{"compound": "orthorhombic AgAl3AsPTe2", "space_group": "I212121", "method": "LDA", "remark": "doubtful: it includes the strain energy of another functional's geometry", "formation energy [eV/atom]": -0.36}
{"compound": "monoclinic Ag2ZnIn2S5", "space_group": "Cm", "method": "PBEsol+D3", "remark": "doubtful: it includes the strain energy of another functional's geometry", "formation energy [eV/atom]": -0.56}
{"compound": "cubic MnCo2Ge", "space_group": "Fm-3m", "system": "Ti replacing Co, 1/16 substitution", "method": "r²SCAN", "density of states within about 0.4 eV of the Fermi level [states/eV per atom]": 0.368, "spin polarisation near the Fermi level [%]": 32.11, "net spin moment of the cell [μB]": 40.97, "largest spin moment on one atom [μB]": 3.309}
{"compound": "FeIr3Ag2Rh10", "space_group": "P4mm", "system": "middle pair", "method": "r²SCAN", "shortest distance between the two Ag atoms [Å]": 3.866}
{"compound": "orthorhombic Cu3NiTe2Se2", "space_group": "Cmm2", "method": "HSE", "volume [Å³/atom]": 24.0}
{"compound": "Sc3ZrSn2N2", "space_group": "P3m1", "system": "Ti substituting for Zr, 1 in 4", "method": "r²SCAN", "density of states within about 0.4 eV of the Fermi level [states/eV per atom]": 0.389}
{"compound": "tetragonal Ta4NbC4", "space_group": "I4/m", "system": "(001) face, film thickness 4.4 Å", "method": "r2SCAN+SOC", "surface energy [J/m2]": 2.10}
{"compound": "Si11C", "space_group": "P-4m2", "method": "AM05", "density of states within about 0.4 eV of the Fermi level [states/eV per atom]": 0.065}